Calculated properties

Formula; System; Theory; Remark; Result
thermally driven ALD of NiSi2 on (111)-oriented, Si-terminated NiSi2 with Ni(MeNC(Me)NMe)2 pulsed first, SiHCl3 second and H2 third; doses: 10 Pa for 2 s then 100 Pa for 10 s then 100 Pa for 10 s, with 5 s purges, Me-amd: N,N'-dimethylacetamidinate; a mean-field microkinetic model on optB88-vdW//rev-vdW-DF2 (worse than guessing on published processes); "this model missed its lab check; growth from the precursor alone may be false; the precursor already loosens a ligand as it lands; the model has no sink for the precursor's carbon, so any that stays limits growth; saturation is unsure, as dense layers rebuild the surface; unlimited, CVD-like growth from an endless supply of gas, off the film's composition, with solid C favoured"; "net growth per cycle of nickel at a deposition temperature of 400 °C 6.1 atoms/nm²; net growth per cycle of silicon at a deposition temperature of 400 °C 2.4 atoms/nm²"
thermal ALD of Ni2Si on Ni-terminated δ-Ni2Si(100) (b < a < c setting) using Ni(PF3)4 followed by Si2H6; doses: 10 Pa for 2 s then 100 Pa for 10 s, with 5 s purges; a mean-field microkinetic model on RPBE//rev-vdW-DF2 (worse than guessing on published processes); "this model missed its lab check; growth from the precursor alone may be false; saturation is unsure, as dense layers rebuild the surface; no growth of Ni2Si; that may be false, as this functional puts deposition too far uphill"; "net growth per cycle of nickel at a deposition temperature of 100 °C 0.00 atoms/nm²; net growth per cycle of silicon at a deposition temperature of 100 °C 0.00 atoms/nm²; net growth per cycle of nickel at a deposition temperature of 200 °C 0.00 atoms/nm²; net growth per cycle of silicon at a deposition temperature of 200 °C 0.00 atoms/nm²; net growth per cycle of nickel at a deposition temperature of 300 °C 0.00 atoms/nm²; net growth per cycle of silicon at a deposition temperature of 300 °C 0.00 atoms/nm²"
thermal ALD of NiSi on Ni/Si-terminated NiSi(111) from Ni(iPr-amd)2, then SiCl4, then H2; doses: 10 Pa for 2 s then 100 Pa for 10 s then 100 Pa for 10 s, with 5 s purges, iPr-amd: N,N'-diisopropylacetamidinate; a mean-field microkinetic model on r2SCAN+rVV10//rev-vdW-DF2 (worse than guessing on published processes); "this model missed its lab check; growth from the precursor alone may be false; the precursor already loosens a ligand as it lands; the model has no sink for the precursor's carbon, so any that stays limits growth; no growth of NiSi, with solid SiC favoured; that may be false, as this functional puts deposition too far uphill"; "net growth per cycle of nickel at a deposition temperature of 100 °C 0.00 atoms/nm²; net growth per cycle of silicon at a deposition temperature of 100 °C 0.00 atoms/nm²"